With r2SCAN+rVV10 with HSE06 band edges, we obtain for the Cd vacancy (V_{Cd}) in CdMgTe4Zn2 in I-42m an E_ZPL (electron capture, initial charge -1) of 1.29 eV, a Franck–Condon shift for electron capture at charge -1 of 0.29 eV, a ⟨ħω⟩ (e⁻ capture, initial q = -1) of 19 meV, a lower-bound estimate of the Huang–Rhys parameter S for electron trapping in charge state -1 of 15.1, a configuration-coordinate crossing-point barrier for electron capture by the -1 charge state of 0.88 eV and a free-to-bound emission peak (radiative electron capture, initial q = -1) of 1.00 eV. With r²SCAN, we obtain for the neutral S vacancy (V_{S}) in BiCu3S4 in I-42m (S-rich chemical potentials) a formation energy E_f of 0.4 eV. Calculations on the (001) CdMgP4Si2 surface in I-4 (terminated by half a plane of CdSi over 2 P, from the bulk band edges) with r²SCAN yield an E_vac − E_CBM of 3.5 eV. With r²SCAN, we obtain for a substitutionally disordered alloy of Dy0.5In0.5TaO4 in P2/c a mixing enthalpy ΔH_mix of 16.5 meV atom⁻¹, a symmetric Margules parameter W of 0.395 eV per shared site, a mass per unit volume of 8.60 g/cm^3 and a relative volume deviation from Vegard's law of 1.5 %. With DD-RSH-CAM, we obtain for the N vacancy (V_{N}) in B2Ba4N4O in Cmce (remark: further charges may be stable) a trap level E_t − E_v (2−/3−) of 4.84 eV and a trap depth E_c − E_t (2−/3−) of 0.06 eV. Calculations on the (101) Rb2C6O4Br2·2H2O surface in P2_1/c (terminated by Rb (out of RbC2O2H) over Br, half a plane of H, O, C, C2O2H (out of RbC2O2H), RbC2O2H, C, O, Br, 2 H, Br, O, C, RbC2O2H and RbC2O2H, from the bulk band edges) with HSE yield a VBM depth below vacuum of 5.0 eV. Calculations on the Se vacancy (V_{Se}) in ordered ZnSe0.8S0.2 in R3m (site 3a: 0 0 0.95) with DD-RSH-CAM yield a trap level E_t − E_v (2+/0) of 1.52 eV, a trap depth E_c − E_t (2+/0) of 1.55 eV, a trap level E_t − E_v (0/−) of 2.88 eV, a trap depth E_c − E_t (0/−) of 0.19 eV, a trap level E_t − E_v (−/2−) of 2.97 eV and a trap depth E_c − E_t (−/2−) of 0.11 eV. Calculations on Y-site Mg (Mg_{Y}) in N3WY in P2_1/m with HSE yield a trap level E_t − E_v (3+/−) of 0.65 eV and a trap depth E_c − E_t (3+/−) of 1.74 eV. Calculations on the B vacancy (V_{B}) in B2Ba2CaO6 in C2/m with r2SCAN with HSE06 band edges (remark: further charges may be stable) yield a number of unpaired spins in charge state +2 of 1, a number of unpaired spins in charge state +1 of 0.00, a number of unpaired spins in charge state -1 of 0.00 and a number of unpaired spins in charge state -3 of 0.00. Calculations on the (10-11) surface of Hf4NbC5 in R-3m (ending in half a plane of C over Hf, C, Hf, C and Nb) with r²SCAN yield a γ_surf of 3.6 J/m^2. Calculations on Mg on Hf's site next to Mg on Hf's site in HfO2 in Pca21 with r²SCAN (remark: the host may rearrange around Mg_Hf–Mg_Hf(0); the host may rearrange around Mg_Hf(0)) yield a binding energy (positive means attraction) for Mg_{Hf}^0 + Mg_{Hf}^0 -> (Mg_{Hf}–Mg_{Hf})^0 of 1.38 eV. Calculations on a random alloy of Cu1.917Ag1.083AsS4 in Pmn21 with r²SCAN yield an E_form of -0.2 eV/atom. With r²SCAN, we obtain for the (001) germanium disulfide surface in I-42d (terminated by half a plane of Ge over 2 S) a vertical relaxation of surface germanium (negative towards the centre of the slab) of -0.84 Å. Calculations on the (100) CuGe2Hf surface in P4/nmm (terminated by CuGe2Hf over CuGe2Hf) with r²SCAN yield a vertical relaxation of surface hafnium (negative towards the centre of the slab) of -0.17 Å, a vertical relaxation of surface copper (negative towards the centre of the slab) of -0.10 Å and a vertical relaxation of surface germanium (negative towards the centre of the slab) of 0.08 Å. Calculations on P on N's site in β-Si3N4 in P63/m (site 6h at 0.33 0.3 0.25, in the growth that favours it most) with r2SCAN with HSE06 band edges (remark: further charges may be stable) yield a midgap formation energy of 3.09 eV. With r²SCAN, we obtain for a pair made of O-site F and the Ti vacancy (F_{O}–V_{Ti}) in rutile (titanium dioxide) (remark: sensitive to the host's soft mode; the host may rearrange around F_O–v_Ti(+1); the host may rearrange around F_O–v_Ti(0); F_O–v_Ti can rearrange into a lower defect) a metastable trap level E_t − E_v (+/0) of 0.60 eV.